Calculated properties

Crystal, Space group, Method, Result
YMgNi2Ga2, P-3m1, r²SCAN, interband ε2 (0.5 eV) 44; interband ε2 (0.75 eV) 39; interband ε2 (1 eV) 25; interband ε2 (1.25 eV) 24; interband ε2 (1.5 eV) 20; interband ε2 (2 eV) 12
hexagonal ordered UGa1.5Al0.5, "P6_3/mmc, no. 194", r²SCAN, interband ε2 (3 eV) 21; interband ε2 (5 eV) 11
La3ScMg4, P4/mmm, r²SCAN, interband ε2 (0.5 eV) 61; interband ε2 (0.75 eV) 42; interband ε2 (1 eV) 38; interband ε2 (1.25 eV) 34; interband ε2 (1.5 eV) 27; interband ε2 (2 eV) 16
tetragonal CrNi2Ir, "P4/mmm, no. 123", r²SCAN, interband ε2 (0.5 eV) 81; interband ε2 (0.75 eV) 64; interband ε2 (1 eV) 45; interband ε2 (1.25 eV) 40; interband ε2 (1.5 eV) 39; interband ε2 (2 eV) 43